the gas-phase protolysis SnHCl3 + H2 → SnH2Cl2 + HCl by ωB97X-D3(BJ) -> ΔS of reaction at 1 bar and 298 K 26.8 J/(mol K), ΔZPE of reaction 6.5 kJ mol⁻¹
amorphous 1:1:2 indium-gallium-zinc oxide, nearest metal to an H on metal at an O vacancy holding one H (charge -1; with two electrons trapped on metals) by r²SCAN (remark: such values missed their lab check; a learned potential made the glass; most sites may ionize in a larger cell; some sites include a lasting rearrangement of the glass; most sites are probably less stable than at charge +1) -> mean abs(C_Q) of ⁷¹Ga for 10 sites with Ga as that atom 15.6 MHz, minimum magnitude of C_Q(⁷¹Ga) over 10 such Ga sites 3.8 MHz, upper end of the range of unsigned ⁷¹Ga quadrupole couplings C_Q at 10 such gallium sites 29.2 MHz, ⁷¹Ga NMR C_Q magnitude spread (1σ, 10 sites where that atom is Ga) 7.2 MHz
Ru [P63/mmc], Ta-C pair (Ta on Ru's site and interstitial C), 96-site supercell, 2.12 Å apart, sharing 4 host neighbours, C beside 5 Ru by r²SCAN -> shortest carbon-ruthenium distance 1.94 Å
amorphous Ta2O5 with 4.7 OH per nm², etch step *Ta + *OH + HF(g) + NH3(g) → *Ta-F + H2O(g) + NH3(g) (HF turning OH into H2O, with NH3 as the proton's relay), at a site with one Ta that starts bonded to O at 1.88, O at 1.89, O at 1.90, O at 1.91 and O at 2.05 Å, 1.27 nm² cell by HSE06-D3(BJ)//r2SCAN+rVV10 (remark: not checked against measurements; one patch of a glass that a learned potential made; the surface is metastable, as it has a lower form) -> co-adsorption energy of the two reactant molecules (negative if bound) -1.58 eV, reaction energy from separated reactants to separated products -0.37 eV, overall reaction energy at the best site identified (reactants and products both separated) -0.53 eV, reaction energy before product desorption (relative to isolated reactants) -1.83 eV
the reaction AlH3Cl* → AlH3* + Cl* on Al-terminated D023-ZrAl3(110) by rev-vdW-DF2 (remark: this method missed its lab check) -> activation energy from the adsorbed reactant 0.15 eV
the gas-phase dissociative ionization e⁻ + Ti(CH2tBu)Cl3 → Ti(CH2tBu)Cl2 + Cl⁺ + 2 e⁻ by r2SCAN-D4//ωB97X-D3(BJ) (remark: not checked against measurements) -> thermochemical threshold at 0 K 17.56 eV
α-cristobalite SiO$_2$(101) with a single-silanol density of 4.9 nm⁻², band of the rock of CH3 bonded to N (mixed with the rock of CH3 bonded to C; the lower in wavenumber of 2 such; 2 modes per cell) at the reacting site before the step O-Hf(NEtMe)(OH)2* + H2O → O-Hf(OH)3* + HNEtMe (earlier: Hf(NEtMe)4 binds at O-H and loses NEtMe as HNEtMe, then H2O replaces the grafted group's NEtMe with OH, releasing HNEtMe (twice)), 1.6 nm² cell by r2SCAN+rVV10 -> fraction of the band's vibrational character from the assigned motion 52 %
diamond-cubic Ge [Fd-3m], interstitial Cr, at the measured lattice, charge +1, spin 5/2, about Td symmetry, nucleus: Ge with 4 Ge at 2.43 to 2.51 Å and 1 Cr at 2.58 Å, 2.58 Å from the atom with the most spin, mean of 4 alike by r2SCAN on HSE06 geometries -> integrated spin magnetization in the atom's Voronoi volume 0.060 electrons
CdTe, point defect Te$_{i}$, net spin 1 μB at charge +1 and 0 μB at charge 0 by DD-r2SCAN (remark: such values missed their lab check) -> vertical PL energy, conduction band electron captured by the defect at q = +1 1.09 eV, Franck-Condon photoionization energy for electron release from charge 0 1.62 eV, vertical emission energy for radiative capture of a hole by the defect in charge state 0 0.18 eV, optical ionization energy (vertical) for hole detrapping from charge +1 0.71 eV
cubic BN (F-43m) with Mg on 1.56% of the B sites (1.3×10²¹ cm⁻³), periodic array of neutral dopants, at the undoped r2SCAN lattice by r²SCAN (remark: not checked against measurements) -> ⟨Δa/a⟩ expected on full cell relaxation 0.446 %, (Δa/a)/N$_{dopant}$ 3.36 Å3, calculated lattice-strain contribution to the doping-induced band gap change -0.018 eV
Pt$_2$Al$_3$ [P$\bar{3}$m1], isolated 0.52 nm thick (0001) slab, 5 atomic layers, both faces Al-terminated and cut 0.97 Å above the next Pt layer, 300 K, current along [11-20] by PBEsol + non-self-consistent spin-orbit coupling on rescaled r2SCAN geometries (remark: not checked against measurements) -> G$_{ball}$/W 4.26 G₀/nm, area-normalized ballistic conductance 0.637 ×10¹⁵ S/m², per-area ballistic conductance ratio (G/A)/(G/A)_bulk 1.33, σ/σ$_{bulk}$ (same constant τ) 1.11
bixbyite In2O3 [Ia-3], Zr on In's site next to interstitial O, charge 0, spin 1/2, on the In site with 6 O at a mean 2.19 Å, about C1 symmetry, nucleus: O with 3 In at 2.11 to 2.23 Å and 1 Zr at 2.18 Å, 2.49 Å from the atom with the most spin by r2SCAN on HSE06 geometries (remark: this charge is never the stable one; the sign means little, as η is near 1) -> ¹⁷O nuclear quadrupole coupling e²Qq/h -0.89 MHz
perovskite CaTiO3 with 2 K for Ca and 2 Ta for Ti in 8 formula units, one quasi-random cell, stress-free by LDA (remark: not checked against measurements; the perovskite cell's tilts and polarity may come from its cation order) -> relative energy ΔE referenced to 0.75 perovskite CaTiO$_3$ and 0.25 perovskite KTaO$_3$ 125.9 meV per formula unit
a bilayer of WSiGeN4 (N-Ge-N-W-N-Si-N from the bottom) on MoSi2N4 midway between AbBcBbA BcCaCcB and AbBcBbA CaAbAaC stacking, sites lettered from the bottom, anions in capitals, strained to a common lattice by LDA (remark: not checked against measurements) -> energy referenced to the AbBcBbA BcCaCcB stacking configuration 13.52 meV per unit cell, distance from the top atomic plane of the lower layer to the bottom atomic plane of the upper layer 3.034 Å, ΔV (top vacuum − bottom vacuum) 549.0 mV
amorphous ternary oxide containing gallium and zinc in a mole ratio of 1 to 1, O atom (bonded to 1 Ga and 3 Zn; to 4 Zn without the defect; 2.40 Å from the defect) at an O vacancy (charge +2; the missing O was bonded to 2 Ga and 2 Zn; nearest metals Ga at 1.9 Å, Zn at 2.2 Å, Zn at 2.3 Å, Ga at 3.3 Å and Zn at 3.6 Å) by r²SCAN (remark: such values missed their lab check; a learned potential made the glass; includes a lasting rearrangement of the glass) -> ¹⁷O quadrupolar coupling constant C_Q -4.64 MHz, electric field gradient asymmetry parameter 0.30
bare W(110), C atom (in C8H24N4Ta; bonded to 3 H and N; C-N 1.46 Å) of reacted Ta(NMe2)5 (split into C8H24N4Ta (on W) and C2H6N (on W)), coverage 0.88 per nm² by PBEsol ΔSCF on r2SCAN+rVV10 geometries (remark: not checked against measurements; other products may be lower) -> C 1s XPS chemical shift vs. C bonded to 3 H and N in gas-phase Ta[N(CH3)2]5 (adsorbate-free surface work function added) -0.24 eV
zinc-blende SiC, point defect Ag$_{Si}$, 3C polytype, charge -1, spin 1, about C3v symmetry, nucleus: C with 4 Si at 1.87 to 1.90 Å, 2.92 Å from the atom with the most spin, mean of 6 alike by HSE06 -> smallest-magnitude principal component of the carbon-13 HFC tensor 6.30 MHz, intermediate-magnitude principal value of the ¹³C hyperfine tensor 6.33 MHz, A(¹³C) principal value (largest in magnitude) 11.9 MHz, core spin-polarisation contribution to the ¹³C Fermi contact term -1.86 MHz
GaAs(110) (clean surface), O atom (bonded to C and Si; one of 2 alike) of intact adsorbed Si(OEt)4, coverage 0.74 per nm² by PBEsol ΔSCF on r2SCAN+rVV10 geometries (remark: not checked against measurements) -> O 1s core-level shift (CLS) referenced to O bonded to C and Si in gas-phase tetraethoxysilane 0.20 eV
Al [Fm$\bar{3}$m], pair of substitutional ruthenium (replacing aluminum) and interstitial hydrogen atoms, 108-site supercell by RPBE on rescaled r2SCAN geometries (remark: not checked against measurements) -> E$_b$ of the most stable configuration found (E$_b$ > 0 for attraction) 0.067 eV
Rh [Fm-3m], free-standing 3.08 nm thick (111) film, 14 atomic layers, with 8 O atoms/nm² adsorbed in an ordered layer on the top face, 300 K, current along [1-21] by r²SCAN (remark: not checked against measurements) -> G$_{ball}$/W 62.0 G₀/nm, area-normalized ballistic conductance 1.56 ×10¹⁵ S/m², per-area ballistic conductance ratio (G/A)/(G/A)_bulk 0.677, σ/σ$_{bulk}$ (same constant τ) 0.512
amorphous 2:1:2 indium-gallium-zinc oxide, O atom (of a hydroxyl; neighbours In at 2.07 Å (which has 6 O), In at 2.17 Å (5 O); H at 0.979 Å; 0.98 Å from the defect) at interstitial H (charge +1; as a hydroxyl; nearest metals In at 2.5 Å, In at 2.5 Å, In at 2.7 Å, Zn at 3.0 Å and In at 3.3 Å) by LAK ΔSCF on r2SCAN geometries (remark: a learned potential made the glass; without the cell's charged background, about 0.2 eV higher per unit of positive charge) -> O 1s BE shift vs. mean O BE of the defect-free film 1.21 eV
cubic diamond (C), N$_{C}$-S$_{C}$ pair, charge 0, spin 1/2, about Cs symmetry, nucleus: S with 3 C at 1.67 to 1.77 Å, part of the defect and with the most spin by DD-PBE0 on HSE06 geometries (remark: this charge is never the stable one) -> ³³S quadrupolar coupling constant C$_Q$ 33.4 MHz, integrated spin magnetization in the atom's Voronoi volume 0.262 electrons
bare, distorted (100) surface of cubic TaN, C atom (bonded to H and 2 C, and to Ta of the surface; C-C 1.36 to 1.47 Å, C-surface Ta 2.85 Å; one of 2 alike) of intact adsorbed MgCp2, coverage 0.65 per nm² by r2SCAN ΔSCF on r2SCAN+rVV10 geometries (remark: not checked against measurements; the thin slab distorts; the surface is metastable, as it has a lower form; partly dissociated, with a bond stretched by over 18%; the slab is probably too thin, so it may be 0.4 eV off) -> core-level C 1s binding-energy shift (relative to C bonded to H, 2 C and Mg in gaseous MgCp2, after adding the adsorbate-free surface's work function) -2.12 eV, initial-state part of the C 1s shift (relative to C bonded to H, 2 C and Mg in gaseous MgCp2, after adding the adsorbate-free surface's work function) 0.52 eV, final-state (screening) part of the C 1s shift (relative to C bonded to H, 2 C and Mg in gaseous MgCp2, after adding the adsorbate-free surface's work function) -2.64 eV
pristine (100) facet of Cu, ordered monolayer of the carboxylic acid C13H10O2 (R-COOH → RCOO* + ½ H2, R = biphenyl-4-yl), 3.94 molecules per nm², 2 per cell by optB88-vdW on rev-vdW-DF2 geometries (remark: not checked against measurements; noisy by about 0.05 eV) -> work function of the unfunctionalized surface 4.87 eV
reaction Ni(tmeda)Cl* + AlH(CH3)2Cl* → Ni(tmeda)(CH3)Cl* + AlH(CH3)Cl* on Al-terminated Ni2Al3(10-11), tmeda: tetramethylethylenediamine by r2SCAN+rVV10//rev-vdW-DF2 (remark: the same calculation in rev-vdW-DF2 missed its lab check; the barrier may be far too high, as the path may not begin at the reactant's lowest pose) -> activation energy relative to the separately adsorbed reactants 2.06 eV
amorphous InGaZnO4 with 6.9 OH per nm², band of the Si-Cl stretch of Cl bonded to Si (the lower in wavenumber of 2 such; one mode per cell) at the reacting site after the step O-Si(SiCl3)Cl2* + H2O → O-Si(SiCl3)Cl(OH)* + HCl (earlier: Si2Cl6 binds at O-H and loses Cl as HCl; SiCl3 = trichlorosilyl), 1.2 nm² cell by r2SCAN+rVV10 (remark: not checked against measurements; one small patch, and a learned potential made the glass; the product may have lower forms) -> surface-normal component of the infrared intensity per cell 4.9 km/mol
Ge$_4$SeS$_3$ [P$\bar{1}$], point defect O$_{Se}$, an ordered alloy by r2SCAN+rVV10 -> minimum O–Ge interatomic distance in charge state 0 1.99 Å, off-center displacement of O (charge state 0) 0.61 Å, minimum O–Ge interatomic distance in charge state -2 1.95 Å, off-center displacement of O (charge state -2) 1.33 Å
reaction SiH$_2$Cl$_2$* → SiH$_2$Cl* + Cl* on Si-terminated CoSi$_2$(111) precovered with 1.8 PF$_3$ per nm², 1.12 nm² cell by rev-vdW-DF2 -> Si-Cl bond length in the transition state (breaking bond) 2.35 Å, rigid-slab imaginary frequency at the first-order saddle point, given as a positive number 116 cm^-1, total net Bader charge of the adsorbed species in the TS geometry -0.29 e, ZPE correction to the forward barrier -0.04 eV
WO$_2$Cl$_2$(ads) → WO$_2$Cl(ads) + Cl(ads) on Si-terminated tetragonal WSi$_2$(112), CH$_3$-precovered at 4.8 nm⁻², 1.24 nm² cell by harmonic transition-state theory on RPBE//rev-vdW-DF2 (remark: the surface itself rearranges; the layer rearranges into a higher form than its reference, and a lower one may exist; the barrier may be far too high, as the path may not begin at the reactant's lowest pose; the saddle has no imaginary mode on a rigid slab; may be too fast, as any rise to the separated fragments isn't counted; the reactant is unbound in this method, so this means little) -> log10 k$_{fwd}$ (s⁻¹) at 200 °C 4.2, log10 k$_{fwd}$ (s⁻¹) at 300 °C 5.8, log10 k$_{fwd}$ (s⁻¹) at 400 °C 6.8
Si–H bond breaking in the silicon cluster model Si(SiH$_3$)$_2$(OH)–H by the HF$_2$⁻ anion and NH$_4$⁺ cation in aqueous solution, 3 further explicit waters, etchant at 1 mol/L, its parts already together, associative path by r2SCAN-D4/SMD//B3LYP-D4 (remark: this method missed its lab check) -> maximum Gibbs energy rise from the reactants or any minimum to a later transition state at 25 °C 55.6 kJ mol⁻¹, log10 of the pseudo-first-order Eyring rate constant per bond in s⁻¹ at 25 °C and 1 mol/L preassociated etchant 3.1
amorphous 1:2:1 indium-gallium-zinc oxide, Zn atom (bonded to 4 O; 3.69 Å from the defect) at an O vacancy holding one H (charge +1; as H on metal; the missing O was bonded to 1 In, 1 Ga and 1 Zn; nearest metals Zn at 2.0 Å, Ga at 2.0 Å, In at 2.9 Å, Ga at 3.1 Å and Ga at 3.2 Å) by r²SCAN (remark: such values missed their lab check; a learned potential made the glass) -> ⁶⁷Zn NQCC (C_Q) 45.1 MHz, electric field gradient asymmetry parameter 0.50
gaseous AlMe, name: methylaluminium by binary-encounter-Bethe (BEB) theory on G0W0 levels//ωB97X-D3(BJ) (remark: not checked against measurements) -> electron-impact ionisation rate coefficient for Maxwellian electrons at kT = 2 eV 7.6e-16 m³/s, electron-impact ionisation rate coefficient for Maxwellian electrons at kT = 3 eV 4e-15 m³/s, electron-impact ionisation rate coefficient for Maxwellian electrons at kT = 5 eV 1.8e-14 m³/s, electron-impact ionisation rate coefficient for Maxwellian electrons at kT = 10 eV 7.1e-14 m³/s